Calculated properties

compound	space group	case	theory	ionization potential (IP) [eV]
NaCN4H3O	Pmma	sheet, 1 layer	HSE06+D3	7.3
ZrO2	-	(110) film, about 7 Å thick	HSE06@PBE	7.1
RbCaCl3	I4/mcm	(100) surface, 7.4 Å film	HSE	8.0
Pt₂S₃Se	-	two-dimensional structure	optPBE-vdW	6.3